First-principles data

compound	system	theory	remark	result
hydrogen-terminated silicon (100)-(2×1) with one hydrogen atom at each end of every dimer	band of the C-H stretch of CH bonded to two C (2 modes per cell) at the reacting site after the step Si-H* + Ir(acac)3 → Si-Ir(acac)2* + Hacac, cell area 1.2 nm²	rev-vdW-DF2	the product may have lower forms	intensity-weighted average harmonic wavenumber 3095 cm-1
(101)-oriented alpha-cristobalite SiO2 with 4.9 Q3 Si-OH surface sites per nm²	band of the bend of OH bonded to Hf and Si (mixed with the Si-O stretch of O bonded to Hf and Si; 2 modes per cell) at the reacting site after the step O-HfI3* + NH3 → O-HfI2(NH2)* + HI (earlier: HfI4 binds at O-H and loses I as HI), cell area 1.6 nm²	rev-vdW-DF2	such values missed their lab check in r2SCAN+rVV10; the product may have lower forms	intensity-weighted average harmonic wavenumber 1006 cm-1
gallium mononitride (GaN)	vacancy–sulfur complex (V_Ga–S_N), charge -2, Cs symmetry, local vibrational mode: the highest of 4, mainly a stretch of Ga-S, in a phonon gap	RPBE at r2SCAN's lattice	its lab check passed, but had no case like this	harmonic wavenumber 397 cm-1
(0001) surface of β-Si3N4 bearing 6.0 NH2 and 6.0 NH per square nanometer	band of the antisymmetric C-H stretch of CH3 bonded to N (the higher in wavenumber of 2 such; one mode per cell) at the reacting site before the step N-Hf(NH2)(NEtMe)2* + NH3 → N-Hf(NH2)2(NEtMe)* + HNEtMe (earlier: Hf(NEtMe)4 binds at N-H and loses NEtMe as HNEtMe, then NH3 replaces the grafted group's NEtMe with NH2, releasing HNEtMe), cell area 1.5 nm²	r2SCAN+rVV10	such values missed their lab check in r2SCAN+rVV10	harmonic wavenumber 3063 cm-1; Morse-corrected vibrational frequency 2923 cm-1; harmonic frequency of the deuterated isotopologue (D replacing H) 2264 cm-1
hydroxylated monoclinic HfO2(-111) slab carrying 2.3 bridging and 2.3 terminal OH groups per square nanometer	band of the bend of OH bonded to two Hf (mixed with the antisymmetric Hf-O stretch of O bonded to three Hf; the 3rd highest in wavenumber of 4 such; one mode per cell) at the reacting site after the step O-HfCl3* + H2O → O-HfCl2(OH)* + HCl (earlier: HfCl4 binds at O-H and loses Cl as HCl), cell area 1.3 nm²	rev-vdW-DF2	such values missed their lab check in r2SCAN+rVV10; the product may have lower forms	harmonic wavenumber 656 cm-1
pristine Mo(110)	band of the bend of CH bonded to two C and Mo (mixed with the C-C stretch of CH bonded to two C and Mo; the highest in wavenumber of 6 such; one mode per cell) at the reacting site after the step aniline → NHPh* + H* (aniline dissociates at a bond to H), cell area 1.1 nm²	r2SCAN+rVV10	such values missed their lab check in r2SCAN+rVV10; the product may have lower forms	harmonic wavenumber 1374 cm-1
hydroxylated α-Al2O3(0001) surface with 15.3 bridging OH groups per nm²	band of the O-H stretch of hydrogen-bonded OH bonded to two Al (one mode per cell) at the reacting site after the step O-H* + Ru(EtCp)2 → O-Ru(EtCp)* + EtCpH, cell area 1.4 nm²	DFT-PBEsol	such values missed their lab check in r2SCAN+rVV10; the product may have lower forms	harmonic wavenumber 3557 cm-1
germanium (100)-(2×1) surface with one SH group and one hydrogen atom per dimer and the groups lined up on one side of the row	band of the antisymmetric deformation of CH3 bonded to N (12 modes per cell) at the reacting site after the step S-H* + Hf(NMe2)4 → S-Hf(NMe2)3* + HNMe2, cell area 1.3 nm²	rev-vdW-DF2	the product may have lower forms	intensity-weighted average harmonic wavenumber 1441 cm-1